DFT results

Formula; Functional; Remark; per-path rate constant for hopping in the lowest-barrier direction at 25 °C [s⁻¹]; per-path rate constant for hopping in the lowest-barrier direction at 100 °C [s⁻¹]; per-path rate constant for hopping in the lowest-barrier direction at 250 °C [s⁻¹]; per-path rate constant for hopping in the lowest-barrier direction at 400 °C [s⁻¹]
single Sn atom adsorbed on clean RuAl(110); transition-state theory on rev-vdW-DF2; the same calculation in r2SCAN+rVV10 missed its lab check on barriers; 6.1; 1400; 740000; 2.4e+07
Mg adatom on Cu(111); transition-state theory on RPBE with r2SCAN+rVV10's prefactor; "the same calculation in r2SCAN+rVV10 missed its lab check on barriers; only a scale, as the barrier is under 3 kT"; 8.7e+11; 1e+12; 1.2e+12; 1.4e+12
a single Zn adatom on Mo(100); transition-state theory on r2SCAN+rVV10 with PBEsol's prefactor; "this method missed its lab check on barriers; the slab's magnetism may be an artefact"; 0.48; 200; 190000; 8.4e+06